DFT results

## MnBi2Se4 (P-1), neutral Mn-on-Bi antisite (6-fold site), 28-atom cell
GGA-PBEsol results
remark: not the ground state
total magnetic moment per cell: 24 μB
highest spin magnetic moment among all atomic sites: 4.094 μB

## (100) Al<sub>3</sub>As<sub>2</sub>Sb surface (I-4m2, #119), 8.3 Å film
GGA-PBE results
ionization potential: 4.97 eV

## strontium cerium oxide SrCeO<sub>3</sub> (P3m1, #156), neutral strontium monovacancy (VSr), 45-atom cell, from the pure elements
GGA-PBE results
formation energy: 8.52 eV

## barium niobium sulfide BaNbS<sub>3</sub> (P6<sub>3</sub>/mmc, #194), niobium-site bismuth (BiNb), 1 in 6
r²SCAN+SOC results
remark: doubtful: the average over energy may be far from the value at the Fermi level itself, and can even change the other way
average DOS within approximately ±0.4 eV of the Fermi level: 0.091 states/eV per atom